Relaxed structures from a DFT study of interstitial O at the Σ5 (210)[001] symmetric tilt grain boundary in fcc Cu; one O atom per 0.14 nm² of boundary, pulled along its normal at 0 K with the lateral lattice held, 30-site bicrystal 3.6 Å across at its narrowest with boundaries 12 Å apart

They can include metastable forms, forms that only their symmetry keeps from distorting, and reference structures, such as a clean host or a free molecule. Many lattices were held, and may come from another functional. Learned potentials proposed many of the starting structures, and made any amorphous part.

A periodic cell (30 Cu and 2 O atoms), relaxed in r2SCAN with the lattice held, which leaves a tensile stress of 10.1 GPa along z:
32
Lattice="3.5824 0 0 -1.7912 4.0053 0 0 0 29.1844" pbc="T T T"
Cu 0.002 0.812 0.917
Cu 0.001 3.244 1.933
Cu 1.791 1.656 2.625
Cu 0 0.104 3.46
Cu 0.001 2.5 4.367
Cu 1.792 0.923 5.188
Cu 1.793 3.357 6.008
Cu 0.002 1.762 6.879
Cu 1.794 0.182 7.72
Cu 1.795 2.616 8.53
Cu 0.005 1.023 9.416
Cu 0.004 3.437 10.258
Cu 1.795 1.859 11.024
Cu 0.005 0.306 11.886
Cu 0.005 2.754 12.929
O 1.796 3.148 13.56
Cu 1.799 3.199 15.509
Cu 1.799 0.767 16.525
Cu 0.009 2.355 17.217
Cu 1.8 3.908 18.052
Cu 1.8 1.512 18.959
Cu 0.009 3.088 19.78
Cu 0.008 0.654 20.601
Cu 1.799 2.249 21.472
Cu 0.007 3.828 22.312
Cu 0.007 1.394 23.123
Cu 1.796 2.986 24.008
Cu 1.797 0.571 24.85
Cu 0.006 2.148 25.617
Cu 1.797 3.701 26.478
Cu 1.796 1.253 27.521
O 0.004 0.86 28.152

A periodic cell (30 Cu and 2 O atoms), relaxed in r2SCAN with the lattice held, which leaves a tensile stress of 9.7 GPa along z:
32
Lattice="3.5824 0 0 -1.7912 4.0053 0 0 0 29.9264" pbc="T T T"
Cu 0.002 0.234 1.071
Cu 0.003 2.684 2.008
Cu 1.794 1.095 2.733
Cu 1.794 3.535 3.576
Cu 0.004 1.928 4.457
Cu 1.796 0.353 5.289
Cu 1.797 2.776 6.103
Cu 0.007 1.185 6.984
Cu 0.007 3.607 7.798
Cu 1.799 2.032 8.631
Cu 0.009 0.428 9.51
Cu 0.009 2.868 10.353
Cu 1.8 1.28 11.084
Cu 1.8 3.732 12.014
Cu 1.802 0.153 14.008
O 1.802 3.89 14.026
Cu 1.799 3.779 16.036
Cu 1.798 1.328 16.973
Cu 0.008 2.918 17.698
Cu 0.007 0.479 18.54
Cu 1.798 2.085 19.421
Cu 0.006 3.661 20.253
Cu 0.006 1.239 21.068
Cu 1.796 2.831 21.948
Cu 1.795 0.409 22.762
Cu 0.004 1.984 23.596
Cu 1.794 3.59 24.474
Cu 1.794 1.15 25.317
Cu 0.003 2.738 26.049
Cu 0.004 0.285 26.978
O 0.001 0.122 28.989
Cu 0.001 3.858 28.968

A periodic cell (30 Cu and 2 O atoms), relaxed in r2SCAN with the lattice held, which leaves a tensile stress of 12.0 GPa along z:
32
Lattice="3.5824 0 0 -1.7912 4.0053 0 0 0 30.6684" pbc="T T T"
Cu 0.005 0.256 1.102
Cu 0.006 2.713 2.111
Cu 1.797 1.118 2.829
Cu 1.797 3.564 3.683
Cu 0.008 1.959 4.588
Cu 1.801 0.383 5.431
Cu 1.801 2.806 6.26
Cu 0.011 1.215 7.158
Cu 0.012 3.639 7.987
Cu 1.804 2.062 8.83
Cu 0.014 0.455 9.735
Cu 0.014 2.9 10.589
Cu 1.804 1.304 11.306
Cu 1.804 3.759 12.317
Cu 1.805 0.046 14.378
O 1.805 3.827 14.376
Cu 1.802 3.755 16.436
Cu 1.801 1.299 17.446
Cu 0.011 2.895 18.164
Cu 0.01 0.449 19.017
Cu 1.8 2.056 19.922
Cu 0.008 3.632 20.766
Cu 0.007 1.209 21.594
Cu 1.797 2.799 22.492
Cu 1.796 0.376 23.321
Cu 0.004 1.952 24.164
Cu 1.793 3.558 25.07
Cu 1.793 1.112 25.923
Cu 0.002 2.708 26.64
Cu 0.002 0.251 27.651
O 0.001 0.178 29.71
Cu 0 3.959 29.712

A periodic cell (30 Cu and 2 O atoms), relaxed in r2SCAN with the lattice held, which leaves a tensile stress of 13.9 GPa along z:
32
Lattice="3.5824 0 0 -1.7912 4.0053 0 0 0 31.4104" pbc="T T T"
Cu 0.008 0.256 1.134
Cu 0.008 2.715 2.213
Cu 1.798 1.112 2.926
Cu 1.799 3.562 3.794
Cu 0.01 1.957 4.718
Cu 1.802 0.38 5.575
Cu 1.802 2.804 6.418
Cu 0.011 1.215 7.332
Cu 0.012 3.64 8.175
Cu 1.804 2.062 9.033
Cu 0.014 0.457 9.957
Cu 0.015 2.907 10.824
Cu 1.805 1.305 11.537
Cu 1.805 3.761 12.62
O 1.807 3.804 14.728
Cu 0.016 3.993 14.733
Cu 1.806 3.758 16.838
Cu 1.806 1.301 17.918
Cu 0.015 2.903 18.631
Cu 0.015 0.453 19.499
Cu 1.804 2.058 20.423
Cu 0.012 3.635 21.28
Cu 0.012 1.21 22.123
Cu 1.803 2.799 23.037
Cu 1.802 0.374 23.88
Cu 0.01 1.952 24.738
Cu 1.799 3.556 25.662
Cu 1.799 1.106 26.529
Cu 0.008 2.708 27.242
Cu 0.008 0.251 28.326
Cu 1.796 0.022 30.44
O 0.005 0.213 30.434

A periodic cell (30 Cu and 2 O atoms), relaxed in r2SCAN with the lattice held, which leaves a tensile stress of 15.5 GPa along z:
32
Lattice="3.5824 0 0 -1.7912 4.0053 0 0 0 32.1524" pbc="T T T"
Cu 0.003 0.256 1.163
Cu 0.005 2.715 2.317
Cu 1.795 1.106 3.027
Cu 1.796 3.557 3.912
Cu 0.007 1.954 4.848
Cu 1.799 0.374 5.72
Cu 1.8 2.798 6.58
Cu 0.009 1.21 7.503
Cu 0.009 3.634 8.362
Cu 1.802 2.054 9.234
Cu 0.013 0.45 10.169
Cu 0.013 2.9 11.052
Cu 1.804 1.291 11.765
Cu 1.804 3.751 12.911
O 1.805 3.774 15.086
Cu 0.014 3.938 15.068
Cu 1.8 3.757 17.236
Cu 1.798 1.299 18.392
Cu 0.007 2.907 19.1
Cu 0.006 0.456 19.984
Cu 1.795 2.06 20.921
Cu 0.003 3.64 21.793
Cu 0.002 1.215 22.652
Cu 1.793 2.803 23.575
Cu 1.793 0.379 24.435
Cu 0.001 1.958 25.305
Cu 1.79 3.562 26.24
Cu 1.789 1.11 27.124
Cu -0.001 2.719 27.835
Cu -0.002 0.258 28.988
Cu 1.79 0.072 31.15
O -0.001 0.237 31.153

A periodic cell (30 Cu and 2 O atoms), relaxed in PBEsol with the lattice held, which leaves a tensile stress of 10.4 GPa along z:
32
Lattice="3.5692 0 0 -1.7846 3.9905 0 0 0 29.0767" pbc="T T T"
O -0.012 0.853 1.001
Cu 1.773 1.26 1.692
Cu 1.773 3.697 2.676
Cu -0.011 2.143 3.527
Cu 1.772 0.569 4.303
Cu 1.771 2.974 5.14
Cu -0.012 1.388 6.018
Cu -0.012 3.81 6.826
Cu 1.773 2.234 7.666
Cu -0.01 0.645 8.529
Cu -0.01 3.068 9.348
Cu 1.775 1.494 10.169
Cu 1.775 3.882 11.066
Cu -0.009 2.332 11.898
Cu 1.775 0.748 12.595
Cu 1.775 3.169 13.604
O 1.777 3.116 15.539
Cu -0.008 2.705 16.234
Cu -0.008 0.272 17.213
Cu 1.777 1.826 18.064
Cu -0.007 3.4 18.842
Cu -0.006 0.995 19.677
Cu 1.777 2.581 20.556
Cu 1.776 0.159 21.364
Cu -0.009 1.735 22.204
Cu 1.775 3.325 23.067
Cu 1.774 0.902 23.886
Cu -0.011 2.476 24.706
Cu -0.011 0.088 25.604
Cu 1.774 1.638 26.436
Cu -0.011 3.221 27.133
Cu -0.011 0.801 28.142

A periodic cell (30 Cu and 2 O atoms), relaxed in PBEsol with the lattice held, which leaves a tensile stress of 13.3 GPa along z:
32
Lattice="3.5692 0 0 -1.7846 3.9905 0 0 0 29.8159" pbc="T T T"
O -0.014 0.827 1.033
Cu 1.77 1.232 1.739
Cu 1.77 3.703 2.763
Cu -0.014 2.143 3.642
Cu 1.77 0.57 4.425
Cu 1.77 2.979 5.276
Cu -0.013 1.396 6.178
Cu -0.013 3.817 7.003
Cu 1.772 2.244 7.859
Cu -0.013 0.658 8.74
Cu -0.012 3.081 9.579
Cu 1.772 1.507 10.415
Cu 1.773 3.897 11.333
Cu -0.011 2.353 12.184
Cu 1.772 0.761 12.876
Cu 1.772 3.182 13.975
O 1.774 3.138 15.94
Cu -0.011 2.73 16.652
Cu -0.01 0.261 17.67
Cu 1.774 1.821 18.549
Cu -0.01 3.394 19.333
Cu -0.01 0.985 20.183
Cu 1.773 2.568 21.085
Cu 1.772 0.147 21.91
Cu -0.013 1.72 22.766
Cu 1.772 3.307 23.647
Cu 1.771 0.883 24.486
Cu -0.014 2.457 25.322
Cu -0.015 0.067 26.241
Cu 1.769 1.611 27.092
Cu -0.014 3.203 27.784
Cu -0.013 0.782 28.882

A periodic cell (30 Cu and 2 O atoms), relaxed in PBEsol with the lattice held, which leaves a tensile stress of 12.5 GPa along z:
32
Lattice="3.5692 0 0 -1.7846 3.9905 0 0 0 30.5551" pbc="T T T"
O -0.018 0.168 0.939
Cu -0.018 3.909 0.939
Cu -0.016 0.241 2.989
Cu -0.016 2.688 3.986
Cu 1.767 1.097 4.712
Cu 1.768 3.531 5.563
Cu -0.016 1.932 6.46
Cu 1.769 0.361 7.304
Cu 1.77 2.774 8.132
Cu -0.014 1.19 9.024
Cu -0.014 3.604 9.852
Cu 1.771 2.032 10.696
Cu -0.012 0.433 11.593
Cu -0.012 2.867 12.444
Cu 1.772 1.276 13.17
Cu 1.772 3.722 14.168
Cu 1.773 0.051 16.217
O 1.773 3.793 16.217
Cu 1.772 3.72 18.267
Cu 1.772 1.273 19.264
Cu -0.012 2.864 19.99
Cu -0.012 0.43 20.841
Cu 1.771 2.029 21.738
Cu -0.014 3.6 22.582
Cu -0.015 1.186 23.411
Cu 1.769 2.77 24.303
Cu 1.769 0.357 25.131
Cu -0.016 1.928 25.975
Cu 1.767 3.527 26.872
Cu 1.767 1.094 27.723
Cu -0.017 2.685 28.449
Cu -0.017 0.239 29.446

A periodic cell (30 Cu and 2 O atoms), relaxed in PBEsol with the lattice held, which leaves a tensile stress of 14.4 GPa along z:
32
Lattice="3.5692 0 0 -1.7846 3.9905 0 0 0 31.2944" pbc="T T T"
O -0.021 0.208 0.959
Cu -0.021 3.985 0.968
Cu -0.019 0.248 3.063
Cu -0.019 2.696 4.13
Cu 1.765 1.098 4.85
Cu 1.765 3.534 5.717
Cu -0.017 1.936 6.63
Cu 1.768 0.362 7.487
Cu 1.769 2.775 8.331
Cu -0.015 1.192 9.236
Cu -0.015 3.605 10.079
Cu 1.77 2.032 10.936
Cu -0.012 0.433 11.85
Cu -0.012 2.869 12.716
Cu 1.772 1.272 13.437
Cu 1.773 3.719 14.504
O 1.776 3.752 16.608
Cu -0.009 3.969 16.602
Cu 1.773 3.719 18.708
Cu 1.773 1.271 19.779
Cu -0.011 2.868 20.498
Cu -0.012 0.431 21.364
Cu 1.771 2.03 22.279
Cu -0.014 3.603 23.135
Cu -0.015 1.189 23.979
Cu 1.769 2.772 24.884
Cu 1.769 0.358 25.727
Cu -0.017 1.931 26.584
Cu 1.766 3.53 27.498
Cu 1.765 1.092 28.364
Cu -0.019 2.69 29.083
Cu -0.019 0.243 30.155

A periodic cell (30 Cu and 2 O atoms), relaxed in PBEsol with the lattice held, which leaves a tensile stress of 15.2 GPa along z:
32
Lattice="3.5692 0 0 -1.7846 3.9905 0 0 0 31.664" pbc="T T T"
Cu 1.762 0.027 0.972
O -0.023 0.227 0.966
Cu -0.02 0.251 3.1
Cu -0.019 2.697 4.202
Cu 1.764 1.096 4.92
Cu 1.765 3.533 5.795
Cu -0.017 1.935 6.714
Cu 1.768 0.359 7.578
Cu 1.769 2.773 8.429
Cu -0.015 1.189 9.339
Cu -0.015 3.603 10.19
Cu 1.771 2.028 11.053
Cu -0.012 0.43 11.973
Cu -0.011 2.867 12.848
Cu 1.773 1.267 13.566
Cu 1.773 3.713 14.667
O 1.776 3.738 16.802
Cu -0.008 3.938 16.796
Cu 1.774 3.716 18.929
Cu 1.774 1.268 20.034
Cu -0.01 2.869 20.752
Cu -0.011 0.431 21.626
Cu 1.771 2.029 22.546
Cu -0.014 3.604 23.409
Cu -0.015 1.191 24.26
Cu 1.769 2.774 25.171
Cu 1.769 0.36 26.021
Cu -0.017 1.935 26.885
Cu 1.766 3.533 27.805
Cu 1.765 1.096 28.679
Cu -0.019 2.696 29.396
Cu -0.019 0.249 30.502

A periodic cell (30 Cu and 2 O atoms), relaxed in PBEsol with the lattice held, which leaves a tensile stress of 15.6 GPa along z:
32
Lattice="3.5692 0 0 -1.7846 3.9905 0 0 0 31.8488" pbc="T T T"
Cu 1.759 0.043 0.959
O -0.026 0.234 0.98
Cu -0.023 0.247 3.113
Cu -0.023 2.693 4.238
Cu 1.761 1.091 4.954
Cu 1.762 3.529 5.832
Cu -0.021 1.93 6.755
Cu 1.764 0.354 7.621
Cu 1.765 2.767 8.476
Cu -0.02 1.183 9.388
Cu -0.019 3.596 10.243
Cu 1.766 2.02 11.11
Cu -0.017 0.422 12.031
Cu -0.017 2.858 12.91
Cu 1.767 1.255 13.629
Cu 1.767 3.705 14.738
O 1.769 3.727 16.916
Cu -0.016 3.916 16.871
Cu 1.768 3.719 19.035
Cu 1.768 1.273 20.164
Cu -0.016 2.875 20.879
Cu -0.017 0.436 21.757
Cu 1.766 2.035 22.681
Cu -0.019 3.61 23.546
Cu -0.019 1.196 24.401
Cu 1.765 2.78 25.313
Cu 1.765 0.366 26.168
Cu -0.02 1.942 27.035
Cu 1.761 3.539 27.956
Cu 1.761 1.102 28.835
Cu -0.023 2.705 29.554
Cu -0.023 0.255 30.669

A periodic cell (30 Cu and 2 O atoms), relaxed in RPBE with the lattice held, which leaves a tensile stress of 7.5 GPa along z:
32
Lattice="3.6793 0 0 -1.8397 4.1136 0 0 0 29.9738" pbc="T T T"
O -0.003 0.9 1.053
Cu 1.836 1.28 1.695
Cu 1.836 3.838 2.785
Cu -0.003 2.24 3.669
Cu 1.836 0.616 4.448
Cu 1.835 3.094 5.312
Cu -0.004 1.456 6.22
Cu -0.003 3.951 7.052
Cu 1.837 2.323 7.913
Cu -0.002 0.681 8.806
Cu -0.001 3.176 9.648
Cu 1.839 1.552 10.489
Cu 1.839 4.007 11.422
Cu 0 2.413 12.278
Cu 1.839 0.776 12.975
Cu 1.839 3.276 14.044
O 1.843 3.209 16.04
Cu 0.003 2.822 16.693
Cu 0.004 0.271 17.768
Cu 1.844 1.869 18.652
Cu 0.005 3.494 19.433
Cu 0.006 1.016 20.296
Cu 1.844 2.655 21.205
Cu 1.844 0.159 22.036
Cu 0.004 1.787 22.897
Cu 1.842 3.429 23.791
Cu 1.842 0.934 24.633
Cu 0.002 2.558 25.473
Cu 0.001 0.104 26.408
Cu 1.84 1.697 27.263
Cu 0.001 3.333 27.96
Cu 0.001 0.836 29.029

A periodic cell (30 Cu and 2 O atoms), relaxed in RPBE with the lattice held, which leaves a tensile stress of 7.1 GPa along z:
32
Lattice="3.6793 0 0 -1.8397 4.1136 0 0 0 30.7359" pbc="T T T"
O -0.008 0.176 0.95
Cu -0.008 4.031 0.956
Cu -0.005 0.282 3.015
Cu -0.004 2.805 3.991
Cu 1.835 1.17 4.726
Cu 1.835 3.676 5.588
Cu -0.004 2.022 6.495
Cu 1.836 0.401 7.347
Cu 1.837 2.885 8.182
Cu -0.002 1.248 9.085
Cu -0.001 3.732 9.92
Cu 1.839 2.11 10.771
Cu 0 0.456 11.68
Cu 0 2.962 12.542
Cu 1.838 1.325 13.274
Cu 1.838 3.848 14.253
Cu 1.84 0.082 16.324
O 1.839 3.936 16.317
Cu 1.837 3.831 18.383
Cu 1.836 1.308 19.36
Cu -0.003 2.944 20.093
Cu -0.003 0.438 20.956
Cu 1.836 2.091 21.863
Cu -0.004 3.713 22.715
Cu -0.005 1.229 23.55
Cu 1.834 2.866 24.453
Cu 1.834 0.382 25.288
Cu -0.007 2.003 26.14
Cu 1.832 3.658 27.048
Cu 1.833 1.152 27.91
Cu -0.007 2.788 28.643
Cu -0.007 0.266 29.622

A periodic cell (30 Cu and 2 O atoms), relaxed in RPBE with the lattice held, which leaves a tensile stress of 8.9 GPa along z:
32
Lattice="3.6793 0 0 -1.8397 4.1136 0 0 0 31.4979" pbc="T T T"
Cu 1.832 0.001 0.977
O -0.008 0.224 0.972
Cu -0.007 0.276 3.087
Cu -0.007 2.804 4.141
Cu 1.832 1.161 4.866
Cu 1.832 3.674 5.74
Cu -0.006 2.021 6.673
Cu 1.834 0.398 7.535
Cu 1.835 2.884 8.387
Cu -0.004 1.248 9.306
Cu -0.004 3.734 10.158
Cu 1.837 2.112 11.02
Cu -0.002 0.458 11.953
Cu -0.002 2.97 12.828
Cu 1.837 1.327 13.551
Cu 1.836 3.852 14.608
Cu 1.838 0.005 16.728
O 1.838 3.896 16.722
Cu 1.838 3.844 18.837
Cu 1.838 1.316 19.891
Cu -0.001 2.959 20.616
Cu -0.001 0.448 21.49
Cu 1.837 2.101 22.423
Cu -0.003 3.724 23.286
Cu -0.004 1.237 24.137
Cu 1.836 2.873 25.056
Cu 1.835 0.387 25.908
Cu -0.006 2.01 26.771
Cu 1.833 3.663 27.704
Cu 1.832 1.151 28.578
Cu -0.006 2.794 29.302
Cu -0.006 0.27 30.357

A periodic cell (30 Cu and 2 O atoms), relaxed in RPBE with the lattice held, which leaves a tensile stress of 10.4 GPa along z:
32
Lattice="3.6793 0 0 -1.8397 4.1136 0 0 0 32.26" pbc="T T T"
Cu 1.834 0.054 0.993
O -0.006 0.247 0.998
Cu -0.004 0.271 3.163
Cu -0.004 2.8 4.296
Cu 1.835 1.151 5.014
Cu 1.835 3.667 5.903
Cu -0.003 2.016 6.853
Cu 1.837 0.391 7.73
Cu 1.838 2.878 8.597
Cu -0.001 1.244 9.528
Cu 0 3.731 10.396
Cu 1.84 2.107 11.272
Cu 0.002 0.456 12.222
Cu 0.002 2.971 13.112
Cu 1.841 1.322 13.83
Cu 1.841 3.85 14.961
O 1.843 3.868 17.128
Cu 0.003 4.061 17.136
Cu 1.842 3.847 19.296
Cu 1.842 1.317 20.423
Cu 0.003 2.966 21.144
Cu 0.003 0.451 22.033
Cu 1.84 2.102 22.981
Cu 0 3.727 23.858
Cu 0 1.24 24.725
Cu 1.838 2.874 25.656
Cu 1.837 0.386 26.525
Cu -0.003 2.01 27.401
Cu 1.835 3.662 28.35
Cu 1.834 1.146 29.24
Cu -0.004 2.795 29.959
Cu -0.004 0.268 31.084

A periodic cell (30 Cu and 2 O atoms), relaxed in RPBE with the lattice held, which leaves a tensile stress of 10.7 GPa along z:
32
Lattice="3.6793 0 0 -1.8397 4.1136 0 0 0 32.4505" pbc="T T T"
Cu 1.828 0.074 1.005
O -0.012 0.26 1.011
Cu -0.009 0.275 3.193
Cu -0.009 2.802 4.341
Cu 1.829 1.151 5.058
Cu 1.83 3.667 5.952
Cu -0.007 2.016 6.904
Cu 1.834 0.391 7.784
Cu 1.834 2.878 8.656
Cu -0.005 1.245 9.589
Cu -0.004 3.732 10.461
Cu 1.836 2.108 11.34
Cu -0.001 0.457 12.293
Cu 0 2.973 13.186
Cu 1.838 1.322 13.904
Cu 1.839 3.853 15.053
O 1.841 3.867 17.225
Cu 0.002 4.051 17.238
Cu 1.839 3.85 19.422
Cu 1.838 1.322 20.564
Cu 0 2.973 21.283
Cu -0.001 0.457 22.177
Cu 1.836 2.108 23.129
Cu -0.004 3.733 24.008
Cu -0.005 1.246 24.88
Cu 1.834 2.88 25.814
Cu 1.833 0.392 26.686
Cu -0.007 2.018 27.566
Cu 1.831 3.669 28.517
Cu 1.83 1.153 29.411
Cu -0.008 2.805 30.13
Cu -0.009 0.275 31.275
